DFT results

monoclinic HfO2 (P21/c), Sc on Hf's site next to a vacancy of O, charge -1, on the O site with 4 Hf at 2.14 to 2.25 Å, atom: O with 2 Hf at 2.02 to 2.10 Å and 1 Sc at 2.06 Å, 2.1 Å from the defect | r2SCAN ΔSCF (remark: such values missed their lab check) | core-level O 1s binding-energy shift (relative to the same site in the perfect crystal) -0.58 eV | core-level O 1s binding-energy shift (relative to the mean over O's sites in the perfect crystal) -0.83 eV | initial-state part of the O 1s shift (relative to the same site in the perfect crystal) -0.50 eV | final-state (screening) part of the O 1s shift (relative to the same site in the perfect crystal) -0.08 eV